{"formula": "AgSnTlS3", "sg": "Cmcm", "case": "+1.6% biaxial strain in the (001) plane", "xc": "DFT (r2SCAN)", "maximum distance from Sn to its first-shell neighbors [Å]": 3.055, "out-of-plane strain ε⊥ for the (001) orientation [%]": -0.929}
{"formula": "GeBi2Sb2Te7", "sg": "P-3m1", "case": "-2.25% uniaxial strain along [11-20]", "xc": "rev-vdW-DF2", "cell volume per atom [A^3/atom]": 32.2}